antimony(V) chloride (SbCl₅) (space group #194)
functional: LDA
hole effective mass mh* harmonically averaged over directions: 3.021 m0

La₂Y₃LuO₉ (space group #156)
functional: optPBE-vdW
hole effective mass mh* harmonically averaged over directions: 8.152 m0

arsenic(V) chloride (AsCl₅) (space group #12), pressure: 2 GPa
functional: HSE06+D3
remark: doubtful
hole effective mass mh* harmonically averaged over directions: 1.443 m0

LiIn₅S₄Se₄ (space group #111), +1% [110] uniaxial strain
functional: GGA-PBEsol
remark: doubtful
hole effective mass mh* harmonically averaged over directions: 0.382 m0